Relaxed structures from a DFT study of Sn on Sb's site in Al4Sb3As (P-43m)

They can include metastable forms and reference structures, such as a clean host or a free molecule. Learned potentials proposed many of the starting structures, and made any amorphous part.

A periodic cell (Al24As6Sb17Sn, charge -1), relaxed in r2SCAN+rVV10 with forces of up to 0.10 eV/Å left:
48
Lattice="-6.0351 -6.0351 6.0351 -6.0351 6.0351 6.0351 -6.0351 0 -12.0703" pbc="T T T"
Sb -9.056 -0.014 -9.043
Al -10.621 -1.453 -7.468
Al -7.442 1.458 -7.51
Sb -9.052 2.997 -6.051
Sb -9.051 -3.038 -6.034
As -6.047 -0.018 -6.027
Al -10.657 -4.569 -4.569
Al -13.479 -1.467 -4.579
Al -7.491 -1.459 -4.585
Al -10.618 1.449 -4.593
Al -4.583 1.44 -4.607
Sn -12.071 -3.015 -3.022
Sb -6.043 -3.02 -3.003
Sb -9.05 -0.002 -3.009
Sb -3.018 -0.006 -3.023
Sb -12.071 3.014 -3.023
Al -10.658 -1.464 -1.469
Al -13.517 1.446 -1.453
Al -7.473 1.452 -1.462
Al -10.625 4.595 -1.454
Al -4.589 -1.448 -1.443
Sb -9.05 -3.003 -0.003
As -12.063 0.014 0.004
As -6.035 0.002 -0.001
Sb -9.054 3.015 -0.009
Al -13.517 -1.455 1.422
Al -1.443 -1.441 1.441
Al -4.57 1.438 1.439
Al -10.633 1.459 1.45
Al -7.481 4.585 1.435
Al -7.478 -1.454 1.451
Sb -12.064 -3.018 2.997
Sb -6.043 -3.02 3.032
Sb -15.083 -0.012 2.994
Sb -9.053 0.008 3.012
Sb -6.028 3.015 2.995
Al -7.485 -4.6 4.601
Al -10.625 -1.452 4.578
Al -13.535 1.438 4.588
Al -7.472 1.458 4.577
Sb -9.055 -3.006 6.03
As -12.071 0.002 6.029
As -6.04 0.015 6.021
Sb -9.053 3.014 6.035
As -6.021 6.018 6.019
Al -10.632 1.452 7.489
Sb -9.051 -0.002 9.03
Al -10.612 -1.456 10.609

A periodic cell (Al24As6Sb17Sn, charge +1), relaxed in r2SCAN+rVV10:
48
Lattice="-6.0351 -6.0351 6.0351 -6.0351 6.0351 6.0351 -6.0351 0 -12.0703" pbc="T T T"
Sb -8.994 0.006 -9.055
Al -10.572 4.541 -7.519
Al -7.405 1.378 -7.385
Sb -9.115 -3.023 -6.046
As -6.027 -0.085 -5.961
Sb -8.994 3.01 -6.034
Al -10.697 -4.661 -4.686
Al -7.534 -1.491 -4.565
Al -13.383 -1.316 -4.63
Al -4.603 1.428 -4.579
Al -10.605 1.488 -4.604
Sn -12.075 -3.111 -3.028
Sb -6.06 -3.023 -2.984
Sb -15.056 -0.005 -3.036
Sb -9.092 -0.005 -3.019
Sb -3.017 -0.008 -3.026
Sb -12.073 3.016 -3.025
Al -7.485 1.447 -1.451
Al -4.6 -1.432 -1.445
Al -10.756 -1.315 -1.409
Al -13.543 1.489 -1.447
Al -10.625 4.571 -1.439
Sb -9.156 -3.02 -0.068
As -6.033 0.006 -0.006
Sb -9.041 3.009 0.003
As -12.138 0.081 0.064
Al -7.513 -1.445 1.401
Al -4.553 1.434 1.437
Al -7.467 4.601 1.431
Al -13.517 -1.438 1.485
Al -10.624 1.481 1.474
Sb -12.045 -3.014 3.037
Sb -6.057 -3.018 2.984
Sb -15.137 0.004 3.004
Sb -9.052 -0.005 3.009
Sb -6.012 3.007 2.967
Al -4.589 -1.44 4.537
Al -7.482 1.481 4.549
Al -7.468 -4.605 4.567
Al -10.591 -1.446 4.618
Al -13.549 1.435 4.583
As -6.04 5.952 5.946
As -12.072 0.002 6.024
As -5.974 0.079 5.955
Sb -9.068 3.009 6.02
Sb -8.95 -3.015 6.089
Al -10.624 1.442 7.469
Al -7.477 4.572 7.457

A periodic cell (Al24As6Sb17Sn, charge +1, atomic moments summing to 1 μB), relaxed in r2SCAN+rVV10:
48
Lattice="-6.0351 -6.0351 6.0351 -6.0351 6.0351 6.0351 -6.0351 0 -12.0703" pbc="T T T"
Al -7.456 1.347 -7.457
Sb -8.984 3.007 -6.067
Sb -9.118 -3.022 -6.008
As -6.023 -0.057 -6.004
Al -10.664 -4.693 -4.601
Al -7.514 -1.477 -4.568
Al -13.483 -1.349 -4.617
Al -4.596 1.437 -4.588
Al -10.597 1.473 -4.597
Sn -12.051 -3.024 -3.051
Sb -6.049 -3.016 -2.993
Sb -9.059 0.005 -3.013
Sb -3.009 0.001 -3.021
Sb -12.069 3.005 -3.019
Sb -6.014 3.003 -2.997
Al -4.589 -1.436 -1.451
Al -10.709 -1.364 -1.42
Al -7.481 1.446 -1.432
Al -13.55 1.48 -1.437
Al -10.617 4.556 -1.437
Sb -9.104 -3.011 -0.03
As -6.032 -0.003 -0.011
As -12.107 0.065 0.042
Sb -9.041 3.01 0.018
Al -7.502 -1.427 1.418
Al -4.584 1.436 1.425
Al -7.471 4.599 1.441
Al -13.492 -1.449 1.461
Al -10.627 1.476 1.472
Sb -6.054 -3.002 2.988
Sb -15.089 -0.033 3.029
Sb -9.06 -0.005 3.014
Sb -2.991 -0.024 2.975
Sb -6.022 3.007 2.98
Al -7.45 -4.599 4.581
Al -10.614 -1.434 4.612
Al -4.597 -1.435 4.583
Al -13.53 1.444 4.592
Al -7.483 1.47 4.556
Al -4.548 4.547 4.55
As -12.077 0.009 6.035
As -6.004 0.059 5.994
Sb -9.062 3.007 6.014
As -6.024 5.967 5.979
Sb -9 -3.028 6.052
Al -7.464 4.55 7.447
Al -10.634 1.459 7.466
Sb -9.058 0.024 9.041

A periodic cell (Al24As6Sb17Sn, charge +3), relaxed in r2SCAN+rVV10:
48
Lattice="-6.0351 -6.0351 6.0351 -6.0351 6.0351 6.0351 -6.0351 0 -12.0703" pbc="T T T"
Al -10.551 4.513 -7.539
Al -7.452 1.239 -7.389
Sb -8.912 3.008 -6.082
Sb -9.189 -3.006 -5.984
As -5.993 -0.114 -5.971
Al -10.675 -4.792 -4.617
Al -7.532 -1.503 -4.55
Al -4.605 1.429 -4.578
Al -10.58 1.497 -4.603
Sn -12.049 -3.026 -3.098
Sb -6.047 -3.014 -2.976
Sb -9.067 0.005 -3.021
Sb -2.994 0.011 -3.018
Sb -12.072 2.994 -3.01
Sb -5.994 2.985 -2.958
Al -4.584 -1.419 -1.455
Al -10.76 -1.275 -1.384
Al -7.486 1.433 -1.412
Al -13.594 1.508 -1.427
Al -10.602 4.519 -1.426
Sb -9.162 -3.016 -0.066
As -6.025 -0.007 -0.019
Sb -9.023 2.999 0.04
As -12.151 0.114 0.072
Al -7.523 -1.397 1.384
Al -4.599 1.431 1.422
Al -7.461 4.614 1.443
Al -13.463 -1.442 1.493
Al -10.626 1.49 1.489
Sb -6.068 -2.985 2.943
Sb -2.956 -0.026 2.938
Sb -9.071 -0.022 3.014
Sb -6.02 3.005 2.965
Sb -15.09 -0.048 3.056
Al -7.502 1.491 4.527
Al -7.407 -4.6 4.576
Al -10.611 -1.417 4.647
Al -4.622 -1.411 4.574
Al -13.527 1.452 4.593
As -6.017 5.916 5.944
As -12.086 0.017 6.039
As -5.983 0.118 5.958
Sb -9.074 3.003 6
Sb -8.94 -3.055 6.089
Al -7.446 -1.235 7.411
Al -10.642 1.464 7.448
Al -7.453 4.518 7.423
Sb -9.074 0.041 9.041

A periodic cell (Al24As6Sb17Sn, charge +3, atomic moments summing to 0.9 μB), relaxed in r2SCAN+rVV10:
48
Lattice="-6.0351 -6.0351 6.0351 -6.0351 6.0351 6.0351 -6.0351 0 -12.0703" pbc="T T T"
Sb -8.963 0.042 -9.098
Al -7.46 1.361 -7.327
Sb -9.067 -3.01 -6.063
Sb -9.019 3.032 -6.008
As -6.019 -0.068 -5.947
Al -10.639 -4.668 -4.736
Al -10.616 1.47 -4.575
Al -7.502 -1.502 -4.543
Al -4.613 1.435 -4.545
Sn -12.049 -3.069 -3.017
Sb -6.028 -3.026 -2.966
Sb -15.024 -0.035 -3.024
Sb -9.088 -0.031 -3.023
Sb -3.006 -0.009 -3.019
Sb -12.063 3.027 -3.021
Sb -6.051 3.015 -2.98
Al -13.507 1.475 -1.462
Al -4.573 -1.432 -1.431
Al -7.498 1.425 -1.424
Al -10.64 4.573 -1.413
Al -10.671 -1.318 -1.307
Sb -9.114 -3.054 -0.01
As -6.022 -0.002 -0.015
Sb -9.041 3.011 0.003
As -12.123 0.086 0.076
Al -7.469 -1.422 1.415
Al -4.59 1.442 1.422
Al -7.473 4.596 1.437
Al -13.519 -1.404 1.488
Al -10.601 1.487 1.491
Sb -6.005 -3.023 2.968
Sb -9.048 -0.026 3.01
Sb -6.026 3.003 2.973
Sb -15.161 0.046 3.066
Al -7.439 -4.597 4.543
Al -4.562 -1.417 4.539
Al -7.482 1.469 4.549
Al -4.552 4.54 4.542
Al -10.615 -1.435 4.611
Al -13.488 1.438 4.62
As -6.036 5.968 5.943
Sb -8.978 -3.054 6.039
As -12.062 -0.016 6.047
As -5.955 0.069 5.954
Sb -9.045 3.001 6.03
Al -7.419 -1.327 7.338
Al -7.449 4.572 7.444
Al -10.595 1.418 7.452

A periodic cell (Al24As6Sb17Sn, atomic moments summing to 0.5 μB), relaxed in r2SCAN+rVV10:
48
Lattice="-6.0351 -6.0351 6.0351 -6.0351 6.0351 6.0351 -6.0351 0 -12.0703" pbc="T T T"
Sb -9.012 -0.005 -9.06
Al -7.409 1.411 -7.452
Al -10.583 4.55 -7.518
Sb -9.078 -3.04 -6.046
As -6.031 -0.059 -5.999
Sb -9.015 2.995 -6.05
Al -10.683 -4.628 -4.642
Al -7.509 -1.485 -4.582
Al -13.422 -1.393 -4.63
Al -4.587 1.427 -4.597
Al -10.606 1.459 -4.605
Sn -12.065 -3.057 -3.037
Sb -6.046 -3.027 -3.002
Sb -9.072 -0.018 -3.02
Sb -3.012 -0.018 -3.033
Sb -12.065 3.006 -3.03
Al -7.477 1.434 -1.462
Al -13.527 1.459 -1.459
Al -10.62 4.573 -1.451
Al -10.706 -1.396 -1.43
Al -4.589 -1.449 -1.45
Sb -9.095 -3.015 -0.035
As -12.1 0.042 0.031
As -6.026 -0.004 -0.008
Sb -9.044 3.002 -0.011
Al -7.488 -1.458 1.421
Al -4.553 1.434 1.43
Al -7.47 4.583 1.422
Al -13.518 -1.453 1.452
Al -10.623 1.462 1.457
Sb -12.056 -3.027 3.01
Sb -6.04 -3.025 3.001
Sb -15.112 -0.007 2.995
Sb -9.049 -0.01 3.003
Sb -6.015 3.007 2.972
Al -7.474 -4.609 4.572
Al -10.607 -1.459 4.588
Al -4.573 -1.452 4.557
Al -13.54 1.435 4.578
Al -7.474 1.463 4.551
Sb -8.999 -3.013 6.045
As -12.07 -0.004 6.016
As -5.997 0.044 5.972
Sb -9.055 3.004 6.019
As -6.026 5.975 5.969
Al -10.623 1.437 7.47
Al -7.47 4.572 7.457
Sb -9.027 -0.014 9.019

A periodic cell (Al24As6Sb17Sn, charge +2, atomic moments summing to 1.4 μB), relaxed in r2SCAN+rVV10:
48
Lattice="-6.0351 -6.0351 6.0351 -6.0351 6.0351 6.0351 -6.0351 0 -12.0703" pbc="T T T"
Al -7.496 1.382 -7.394
Sb -9.062 -3.005 -6.054
As -6.029 -0.033 -5.991
Sb -9.045 3.032 -6.031
Al -10.611 -4.65 -4.685
Al -7.494 -1.475 -4.559
Al -4.609 1.448 -4.566
Al -10.633 1.459 -4.585
Sn -12.071 -3.011 -3.023
Sb -6.036 -3.023 -2.994
Sb -15.06 -0.018 -3.03
Sb -9.074 -0.009 -3.028
Sb -3.015 0.001 -3.021
Sb -12.07 3.025 -3.024
Sb -6.06 3.014 -3.001
Al -13.512 1.461 -1.467
Al -10.626 -1.386 -1.352
Al -4.584 -1.44 -1.446
Al -7.497 1.436 -1.425
Al -10.643 4.571 -1.424
Sb -9.065 -3.046 0.008
As -12.102 0.046 0.034
As -6.033 -0.004 -0.016
Sb -9.053 3.015 0.005
Al -7.474 -1.43 1.427
Al -4.606 1.44 1.426
Al -7.484 4.597 1.439
Al -13.523 -1.419 1.458
Al -10.617 1.469 1.47
Sb -6.012 -3.022 2.979
Sb -9.058 -0.022 3.005
Sb -2.973 0.017 2.969
Sb -6.037 3.013 2.983
Sb -15.135 0.02 3.055
Al -7.491 1.463 4.549
Al -4.577 4.564 4.547
Al -7.459 -4.581 4.558
Al -10.634 -1.435 4.593
Al -4.581 -1.426 4.56
Al -13.497 1.439 4.601
Sb -9.044 -3.046 6.014
As -12.074 -0.008 6.038
As -6.001 0.04 5.979
Sb -9.05 3.009 6.019
As -6.044 6.006 5.98
Al -7.473 -1.391 7.369
Al -10.611 1.43 7.445
Al -7.463 4.57 7.447

A periodic cell (Al48As12Sb35Sn, charge +1), relaxed in r2SCAN+rVV10:
96
Lattice="6.0351 12.0703 6.0351 6.0351 6.0351 -12.0703 -6.0351 12.0703 -6.0351" pbc="T T T"
Al 1.359 19.467 -16.651
Sb 3.008 18.098 -15.094
Al 1.464 16.63 -13.517
Al 4.563 19.565 -13.525
Al 4.563 25.567 -13.515
Sb 3.025 9.072 -12.08
As 0.005 12.065 -12.065
Sb -3.006 15.087 -12.067
Sb 3.028 15.081 -12.06
As 6.019 18.121 -12.073
Sb 3.014 21.136 -12.053
As 6.026 24.134 -12.072
As 0.042 18.07 -12.031
Al 4.62 10.645 -10.667
Al 1.451 13.504 -10.617
Al 7.475 13.523 -10.616
Al -1.441 16.632 -10.6
Al 4.589 16.666 -10.621
Al 1.467 19.552 -10.597
Al 7.475 19.561 -10.627
Al 4.587 22.693 -10.612
Sb 3.058 6.052 -9.051
Sn 6.052 9.132 -9.076
Sb 3.03 12.074 -9.054
Sb 9.043 18.108 -9.059
Sb 6.037 27.148 -9.051
Sb 0.007 9.052 -9.048
Sb 9.022 12.053 -9.042
Sb -0.009 15.069 -9.02
Sb 6.034 15.1 -9.047
Sb 3.023 18.097 -9.029
Sb 0.002 21.125 -9.042
Sb 6.031 21.123 -9.046
Sb 3.017 24.142 -9.042
Al 4.685 7.415 -7.466
Al 1.466 10.618 -7.492
Al -1.473 13.489 -7.459
Al 4.587 13.528 -7.479
Al 1.44 16.655 -7.469
Al 7.481 16.665 -7.475
Al 4.595 19.552 -7.469
Al 10.607 19.551 -7.492
Al 1.448 22.692 -7.472
Al 7.485 22.692 -7.492
Al 4.593 25.576 -7.477
Al 7.424 10.628 -7.412
Sb 3.091 9.063 -6.07
As 0.015 6.055 -6.037
As 0.011 12.07 -6.032
As 6.034 12.125 -5.989
Sb -3.073 15.077 -5.998
Sb 3.023 15.099 -6.024
Sb 9.047 15.084 -6.037
As -0.021 18.092 -6.028
As 6.052 18.117 -6.02
Sb 3.013 21.118 -6.025
Al 1.481 7.481 -4.605
Al -1.447 10.624 -4.609
Al 4.599 10.643 -4.567
Al 1.453 13.526 -4.585
Al 7.486 13.546 -4.552
Al -1.474 16.646 -4.573
Al 10.617 16.633 -4.591
Al 4.597 16.673 -4.584
Al 1.436 19.538 -4.591
Al 7.509 19.567 -4.582
Al 4.594 22.686 -4.589
Sb -0.001 3.022 -3.022
Sb -3.016 6.04 -3.026
Sb 3.029 6.036 -3.016
Sb 0.023 9.08 -3.048
Sb 3.019 12.085 -3.004
Sb -0.005 15.087 -3.015
Sb 6.044 15.124 -2.996
Sb 3.013 18.105 -3.015
Sb -0.026 21.099 -3.033
Sb 3.009 24.129 -3.02
Al -1.44 7.503 -1.485
Al 4.588 19.554 -1.453
Al 1.434 22.655 -1.473
Al 1.433 4.591 -1.444
Al 4.583 7.483 -1.437
Al 1.439 10.639 -1.438
Al 4.596 13.531 -1.438
Al 1.443 16.658 -1.448
Al 7.503 16.674 -1.428
As 0.002 6.084 -0.037
Sb 3.013 9.059 -0.001
As 6.037 12.074 0.004
Sb 3.019 15.096 0.002
Sb 3.01 21.119 -0.002
Al 4.579 10.627 1.447
Al 4.596 16.665 1.442
Al 1.44 19.544 1.439
Al 7.48 13.515 1.45
As 6.012 12.028 5.993

A periodic cell (Al48As12Sb35Sn, charge -1), relaxed in r2SCAN+rVV10:
96
Lattice="6.0351 12.0703 6.0351 6.0351 6.0351 -12.0703 -6.0351 12.0703 -6.0351" pbc="T T T"
Al 1.415 19.582 -16.629
Sb 3.018 12.072 -15.084
Sb 0.001 15.098 -15.088
Sb 3.022 24.139 -15.073
Al 1.453 16.673 -13.518
Al 4.572 19.553 -13.518
Sb 3.015 9.068 -12.068
As 0.002 12.073 -12.071
Sb 3.017 15.089 -12.075
As -0.009 18.098 -12.065
As 6.031 18.106 -12.07
Sb 3.021 21.14 -12.073
Al 4.626 10.593 -10.593
Al 1.45 13.523 -10.619
Al -1.442 16.659 -10.618
Al 4.588 16.652 -10.621
Al 1.452 19.553 -10.64
Al 7.481 19.55 -10.621
Al 4.589 22.688 -10.623
Al 7.484 25.592 -10.619
Sb 0.01 9.051 -9.053
Sn 6.036 9.051 -9.053
Sb -3.012 12.073 -9.052
Sb 3.015 12.068 -9.071
Sb 0.002 15.09 -9.055
Sb 6.037 15.079 -9.052
Sb 3.017 18.107 -9.056
Sb 6.036 21.123 -9.053
Sb 3.019 24.144 -9.054
Sb 3.015 6.034 -9.036
Al 4.623 7.511 -7.512
Al 1.464 10.624 -7.483
Al 7.445 10.594 -7.512
Al -1.438 13.524 -7.483
Al 4.583 13.502 -7.485
Al 1.449 16.658 -7.484
Al 7.483 16.653 -7.483
Al 4.589 19.549 -7.485
Al 10.62 19.553 -7.466
Al 1.446 22.691 -7.49
Al 7.482 22.687 -7.481
Al 4.59 25.592 -7.485
Sb 3.018 3.02 -6.034
As -0.001 6.035 -6.03
Sb 3.015 9.037 -6.039
Sb -3.015 9.055 -6.034
As -6.022 12.063 -6.041
As 0.006 12.067 -6.038
As 6.044 12.077 -6.029
Sb -3.012 15.07 -6.035
Sb 3.019 15.086 -6.039
Sb 9.057 15.088 -6.032
As -0.001 18.104 -6.037
As 6.038 18.105 -6.033
Sb 3.02 21.125 -6.037
Al 1.449 7.489 -4.582
Al -1.439 10.624 -4.583
Al 4.583 10.623 -4.604
Al 1.446 13.519 -4.587
Al 7.476 13.523 -4.586
Al -1.461 16.659 -4.59
Al 4.587 16.655 -4.589
Al 10.62 16.673 -4.588
Al 1.448 19.551 -4.593
Al 7.499 19.55 -4.587
Al 4.593 22.693 -4.585
Sb 0.001 3.017 -3.007
Sb 3.016 6.033 -3.018
Sb 0 9.052 -3.016
Sb 6.035 9.052 -3.029
Sb -3.012 12.07 -3.034
Sb 3.015 12.065 -3.02
Sb -0.007 15.088 -3.019
Sb 6.029 15.087 -3.011
Sb 3.02 18.107 -3.017
Sb 0.008 21.126 -3.024
Al 4.588 7.485 -1.453
Al 1.444 16.657 -1.45
Al -1.444 19.557 -1.457
Al 1.449 22.694 -1.451
Al 1.455 4.588 -1.432
Al -1.441 7.485 -1.445
Al 1.445 10.622 -1.445
Al 4.581 13.514 -1.448
Al 7.479 16.658 -1.448
Al 4.591 19.557 -1.447
As -0.006 6.038 -0.005
Sb 3.016 9.051 0.001
As 6.038 12.07 0
Sb 3.017 15.09 0.003
As 0.002 18.108 0.001
Al 1.453 7.467 1.448
Al 4.587 10.622 1.446
Al 7.484 13.522 1.452
Al 4.59 16.658 1.455
Sb 3.02 12.072 3.019

A periodic cell (Al48As12Sb35Sn, charge +1), relaxed in r2SCAN+rVV10:
96
Lattice="6.0351 12.0703 6.0351 6.0351 6.0351 -12.0703 -6.0351 12.0703 -6.0351" pbc="T T T"
Al 1.379 19.495 -16.703
Sb 2.997 18.109 -15.098
Al 1.462 16.644 -13.514
Al 4.571 19.56 -13.525
Al 4.57 25.579 -13.515
Sb 3.044 9.063 -12.06
As 0.003 12.067 -12.059
Sb -3.01 15.085 -12.066
Sb 3.027 15.078 -12.066
As 6.019 18.112 -12.076
Sb 2.985 21.122 -12.074
As 6.025 24.134 -12.078
As 0.03 18.055 -12.018
Al 4.663 10.684 -10.667
Al 1.458 13.509 -10.615
Al -1.443 16.628 -10.595
Al 4.588 16.663 -10.617
Al 1.456 19.544 -10.592
Al 4.58 22.704 -10.619
Sn 6.033 9.051 -9.069
Sb 3.047 12.062 -9.05
Sb 9.044 18.106 -9.059
Sb 6.033 21.116 -9.051
Sb 6.037 27.153 -9.053
Sb 3.059 6.058 -9.045
Sb 0.004 9.053 -9.046
Sb 9.01 12.045 -9.046
Sb 0.002 15.066 -9.025
Sb 6.033 15.09 -9.047
Sb 3.025 18.097 -9.031
Sb 3.014 24.14 -9.042
Al 1.469 10.613 -7.489
Al -1.458 13.5 -7.47
Al 4.582 13.535 -7.467
Al 1.438 16.657 -7.466
Al 7.483 16.667 -7.477
Al 4.593 19.553 -7.462
Al 1.446 22.69 -7.473
Al 7.49 22.707 -7.479
Al 4.597 25.586 -7.476
Al 4.682 7.439 -7.427
Al 7.401 10.669 -7.418
As 0.01 6.049 -6.034
Sb 3.052 9.047 -6.047
As 0.011 12.069 -6.04
As 6.007 12.116 -5.971
Sb -3.046 15.075 -6.023
Sb 3.013 15.098 -6.02
Sb 9.04 15.082 -6.031
As -0.018 18.094 -6.025
As 6.048 18.113 -6.019
Sb 3.013 21.121 -6.026
Al 1.464 7.487 -4.598
Al -1.451 10.634 -4.609
Al 4.577 10.624 -4.561
Al 1.449 13.516 -4.582
Al -1.468 16.641 -4.575
Al 10.623 16.649 -4.592
Al 4.591 16.667 -4.578
Al 1.444 19.536 -4.589
Al 7.502 19.565 -4.574
Al 4.589 22.688 -4.58
Al 7.482 13.546 -4.547
Sb 0.001 3.022 -3.023
Sb 3.028 6.04 -3.021
Sb 6.032 9.05 -3.008
Sb 0.008 9.082 -3.043
Sb 3.013 12.081 -3.001
Sb -0.002 15.085 -3.015
Sb 6.04 15.121 -2.992
Sb 3.017 18.108 -3.012
Sb -0.021 21.096 -3.039
Sb 3.011 24.138 -3.021
Al 1.457 4.589 -1.46
Al -1.44 7.512 -1.486
Al 1.447 22.658 -1.482
Al 4.587 7.481 -1.437
Al 1.443 10.632 -1.442
Al 4.595 13.526 -1.438
Al 1.448 16.655 -1.449
Al 7.508 16.681 -1.43
Al 4.59 19.554 -1.446
As 0.021 6.087 -0.058
Sb 3.016 9.06 -0.002
As 6.037 12.072 0.002
Sb 3.018 15.092 0.001
Sb 3.012 21.12 -0.003
Al 1.449 7.496 1.445
Al 4.586 10.628 1.444
Al 1.444 13.518 1.439
Al 7.482 13.519 1.446
Al 4.594 16.662 1.443
Al 1.442 19.549 1.44
Sb 3.019 18.109 3.009
Al 4.586 13.52 4.572
As 6.016 12.02 5.982

A periodic cell (Al48As12Sb35Sn, atomic moments summing to 0.5 μB), relaxed in r2SCAN+rVV10:
96
Lattice="6.0351 12.0703 6.0351 6.0351 6.0351 -12.0703 -6.0351 12.0703 -6.0351" pbc="T T T"
Al 1.381 19.523 -16.674
Sb 0.001 15.097 -15.088
Sb 3.002 18.116 -15.097
Al 1.459 16.655 -13.514
Al 4.568 19.573 -13.526
Al 4.574 25.591 -13.519
Sb 3.034 9.076 -12.065
As 0.003 12.08 -12.067
Sb 3.026 15.09 -12.069
As 6.02 18.124 -12.073
Sb 3.001 21.141 -12.069
As 0.025 18.08 -12.036
Al 4.648 10.66 -10.652
Al 1.453 13.524 -10.618
Al -1.442 16.65 -10.605
Al 4.586 16.668 -10.621
Al 1.455 19.562 -10.607
Al 7.477 19.565 -10.626
Al 4.582 22.707 -10.621
Sb 0.005 9.065 -9.05
Sn 6.042 9.084 -9.062
Sb -3.019 12.079 -9.053
Sb 3.036 12.076 -9.063
Sb 9.045 18.117 -9.057
Sb 3.051 6.059 -9.043
Sb 9.023 12.069 -9.04
Sb 0.001 15.085 -9.036
Sb 6.032 15.1 -9.049
Sb 3.022 18.112 -9.042
Sb 6.032 21.133 -9.05
Sb 3.016 24.154 -9.045
Al 4.667 7.464 -7.457
Al 1.468 10.63 -7.489
Al -1.457 13.521 -7.47
Al 4.578 13.538 -7.477
Al 1.438 16.672 -7.476
Al 7.48 16.67 -7.48
Al 4.59 19.562 -7.472
Al 1.446 22.703 -7.478
Al 7.489 22.706 -7.483
Al 4.591 25.599 -7.479
Al 7.416 10.653 -7.44
Sb 3.048 9.058 -6.05
Sb 3.022 3.03 -6.032
As 0.007 6.054 -6.033
Sb -3.017 9.063 -6.039
As 0.01 12.079 -6.04
As 6.02 12.123 -5.991
Sb -3.044 15.086 -6.02
Sb 3.011 15.109 -6.03
Sb 9.045 15.095 -6.034
As -0.016 18.11 -6.029
As 6.047 18.122 -6.024
Sb 3.015 21.133 -6.029
Al 1.464 7.498 -4.595
Al -1.448 10.643 -4.599
Al 4.581 10.639 -4.578
Al 1.447 13.531 -4.585
Al 7.48 13.551 -4.56
Al -1.472 16.662 -4.579
Al 4.59 16.676 -4.585
Al 10.619 16.659 -4.592
Al 1.441 19.556 -4.591
Al 7.504 19.572 -4.578
Al 4.59 22.703 -4.585
Sb 0.003 3.031 -3.019
Sb 3.024 6.045 -3.02
Sb -3.017 6.051 -3.023
Sb 0.01 9.082 -3.039
Sb 6.033 9.068 -3.014
Sb 3.011 12.084 -3.009
Sb -0.004 15.1 -3.02
Sb 6.035 15.121 -2.999
Sb 3.016 18.119 -3.017
Sb -0.014 21.12 -3.031
Al 1.452 4.6 -1.45
Al -1.441 7.514 -1.475
Al 1.445 22.681 -1.469
Al 4.586 7.495 -1.447
Al 1.439 10.641 -1.441
Al 4.586 13.534 -1.444
Al 1.445 16.668 -1.449
Al 7.497 16.684 -1.44
Al 4.59 19.566 -1.45
As 0.013 6.086 -0.041
Sb 3.017 9.068 -0.004
As 6.035 12.084 0.001
Sb 3.017 15.104 0.002
As -0.004 18.115 -0.003
Al 1.449 7.501 1.447
Al 4.583 10.637 1.444
Al 7.484 13.53 1.449
Al 4.593 16.672 1.448
Al 1.445 19.564 1.443
Al 4.581 13.53 4.579
As 6.019 12.044 5.997

A periodic cell (Al24As6Sb17Sn, charge +1), relaxed in HSE06:
48
Lattice="-6.0351 -6.0351 6.0351 -6.0351 6.0351 6.0351 -6.0351 0 -12.0703" pbc="T T T"
Sb -8.994 0.009 -9.063
Al -10.57 4.538 -7.526
Al -7.418 1.371 -7.377
Sb -9.111 -3.018 -6.051
As -6.026 -0.085 -5.958
Sb -8.996 3.016 -6.032
Al -10.679 -4.671 -4.698
Al -7.536 -1.496 -4.561
Al -13.397 -1.298 -4.641
Al -4.603 1.429 -4.566
Al -10.604 1.491 -4.601
Sn -12.075 -3.129 -3.038
Sb -6.058 -3.021 -2.991
Sb -15.056 0.003 -3.03
Sb -9.094 -0.001 -3.025
Sb -3.015 -0.007 -3.025
Sb -12.071 3.018 -3.024
Al -4.595 -1.441 -1.454
Al -13.544 1.493 -1.451
Al -10.743 -1.303 -1.398
Al -7.492 1.446 -1.447
Al -10.625 4.562 -1.439
Sb -9.157 -3.027 -0.062
As -6.028 0.003 -0.008
Sb -9.042 3.012 0.004
As -12.14 0.082 0.068
Al -7.516 -1.443 1.405
Al -4.557 1.441 1.445
Al -7.472 4.591 1.438
Al -13.523 -1.442 1.492
Al -10.617 1.483 1.478
Sb -12.049 -3.014 3.043
Sb -6.054 -3.016 2.979
Sb -15.137 0.001 3.016
Sb -9.054 -0.006 3.009
Sb -6.014 3.01 2.976
Al -4.584 -1.441 4.529
Al -7.491 1.483 4.544
Al -7.466 -4.605 4.557
Al -10.59 -1.444 4.616
Al -13.547 1.441 4.576
As -5.971 0.083 5.949
As -6.041 5.95 5.945
As -12.077 0.002 6.029
Sb -9.065 3.014 6.017
Sb -8.948 -3.022 6.085
Al -10.617 1.446 7.467
Al -7.479 4.564 7.46

A periodic cell (Al24As6Sb17Sn, charge -1), relaxed in HSE06:
48
Lattice="-6.0351 -6.0351 6.0351 -6.0351 6.0351 6.0351 -6.0351 0 -12.0703" pbc="T T T"
Sb -9.056 -0.014 -9.043
Al -10.618 -1.456 -7.472
Al -7.446 1.46 -7.514
Sb -9.052 2.997 -6.052
Sb -9.051 -3.037 -6.035
As -6.047 -0.019 -6.027
Al -10.654 -4.567 -4.566
Al -13.483 -1.47 -4.575
Al -7.494 -1.462 -4.582
Al -4.58 1.442 -4.604
Al -10.615 1.451 -4.589
Sn -12.071 -3.015 -3.022
Sb -6.043 -3.02 -3.003
Sb -9.05 -0.001 -3.009
Sb -3.018 -0.005 -3.023
Sb -12.071 3.014 -3.023
Al -10.655 -1.467 -1.472
Al -13.521 1.449 -1.456
Al -7.477 1.454 -1.465
Al -10.622 4.592 -1.457
Al -4.586 -1.452 -1.447
Sb -9.05 -3.002 -0.003
As -12.063 0.014 0.004
As -6.035 0.002 -0.001
Sb -9.054 3.016 -0.009
Al -13.521 -1.458 1.426
Al -1.446 -1.444 1.445
Al -4.566 1.441 1.443
Al -7.484 4.582 1.439
Al -7.481 -1.457 1.454
Al -10.63 1.462 1.453
Sb -12.064 -3.018 2.998
Sb -6.043 -3.02 3.032
Sb -15.083 -0.012 2.994
Sb -9.053 0.008 3.012
Sb -6.028 3.015 2.995
Al -7.488 -4.597 4.598
Al -10.622 -1.455 4.575
Al -13.539 1.441 4.585
Al -7.476 1.461 4.574
Sb -9.055 -3.005 6.03
As -12.071 0.002 6.029
As -6.041 0.015 6.021
Sb -9.053 3.015 6.035
As -6.021 6.018 6.019
Al -10.628 1.455 7.493
Sb -9.051 -0.002 9.03
Al -10.608 -1.459 10.605
